Simulation summary

When AgV(SO4)2 [C2/m] is calculated with HSE06, the sizes of the largest moments within atomic spheres (V) is 1.57 μB. We ran r2SCAN on YAu4In [#123] and found that its permittivity at 633 nm (ε1) is -14 and its permittivity at 633 nm (ε2) is 12. When Sr2Pd5Ge4 [Cmce] is calculated with r2SCAN, the states at the Fermi level per eV per atom of its element (Sr 4d) is 0.34, the states at the Fermi level per eV per atom of its element (Pd 4d) is 0.26, the states at the Fermi level per eV per atom of its element (Ge 4s) is 0.057 and the states at the Fermi level per eV per atom of its element (Ge 4p) is 0.42. We ran r2SCAN on Y3Mg2Sn [#164] and found that its nearest neighbours (Y–Mg) is 3.17 Å and its nearest neighbours (Y–Sn) is 3.24 Å. We ran r²SCAN+rVV10 on C7H7Ag2BrO8S [#2] and found that its volume is 11.2 Å³ per atom. When Ba5Pt2Au2 [#64] is calculated with r2SCAN, the volume is 33.7 Å³ per atom. When FrPdTe [#12] is calculated with HSE06, the theoretical band gap with spin-orbit coupling is 0.00 eV. When CaBi2(O2)(PO4)2 [#43] is calculated with r²SCAN shifted to the HSE06 gap, the onset of direct absorption at 1 per μm is 3.12 eV, the theoretical onset above band gap is 0.01 eV, the onset of direct absorption at 10 per μm is 3.61 eV, the direct absorption at 589 nm is 0.00 per μm and the efficiency of an ideal solar cell 0.5 μm thick by direct absorption is 3.3 %. We ran r2SCAN on K4Mo5O15(SeO3)2·2H2O [C2] and found that its energy of formation is -1.81 eV per atom. When Na6CuF8 [I4/mmm] is calculated with r²SCAN+U, the other spins edge below the valence band top is 0.52 eV and the other spins edge above the conduction band bottom is 2.50 eV. We ran r²SCAN+U on MgNiPuO6 [#15] and found that its sizes of spin moments (with spin-orbit coupling, Ni) is 0.97 μB and its sizes of spin moments (with spin-orbit coupling, Pu) is 1.12 μB. When TiVCP [#187] is calculated with r2SCAN, the energy of formation is -0.97 eV per atom.